With HSE06, we obtain for RbScTe2 (space group R-3m) a computed lowest direct bandgap of 2.28 eV.

With r2SCAN+U, we obtain for Cs5Na4Ce3F18 (space group P1) a ρ_calc of 4.35 g/cm³ and an energy relative to the most stable decomposition products of 34 meV/atom.

Calculations on Cd2CrOsO6 (space group R3) with r2SCAN yield a r2SCAN saturation magnetization μ_0M_s of 0.00 T.

With r2SCAN, we obtain for ScBe2CN (space group P3m1) an E_form of -0.96 eV atom⁻¹.

With PBE, we obtain for KCr3S5 (space group P2_1/m) a volume of 19.2 A^3/atom.

Calculations on Tl2PbGeSe4 (space group I-42m) with r2SCAN yield an E_form of -0.48 eV atom⁻¹.

Calculations on ZrNi4P2 (space group P4_2/mnm) with PBEsol+DMFT at 600 K with a fixed double counting, paramagnetic yield a PM-state E_gap (DMFT) of 0.0 eV, a m*/m_band (DMFT) of 1.3, a Sommerfeld coefficient γ per formula unit from DMFT of 19.5 mJ/(mol K²), a maximum instantaneous local moment along a single axis (DMFT) of 1.00 μ_B and a DMFT long-time local moment along one axis in the paramagnetic state, maximum over sites of 0.1 μ_B.

Calculations on CsMnFeSb2 (space group P4_2/mmc) with r2SCAN yield a ρ_calc of 5.27 g/cm³, an energy relative to the most stable decomposition products of 55 meV/atom, an atomization energy per atom of 3.02 eV atom⁻¹ and an electronic density of states at the Fermi level N(EF) of 0.30 per eV per atom.

Calculations on K2Mn3P3 (space group Imm2) with r2SCAN yield a ρ_calc of 3.13 g/cm³, an energy relative to the most stable decomposition products of 191 meV/atom, an atomization energy per atom of 3.19 eV atom⁻¹ and an electronic density of states at the Fermi level N(EF) of 0.20 per eV per atom.

Experimentally, ThSiO4 (I41/amd) has a density of 6.668 g/cm³ (thorite, X-ray). Calculations on ThSiO4 (thorium silicate) (space group I4_1/amd) with HSE06 yield a computed lowest direct bandgap of 7.09 eV, a ρ_calc of 6.69 g/cm³ and an energy relative to the most stable decomposition products of -16 meV/atom.

As measured, Na2SeO4 (Fddd) has a formation enthalpy of -1080 kJ/mol (orthorhombic, 298 K). Calculations on Na2SeO4 (space group Fddd) with r2SCAN yield an E_form of -1.49 eV atom⁻¹.

Calculations on Cs2SrBi3 (space group P6_3/mmc) with PBE yield a net spin moment of 0.00 μ_B/atom.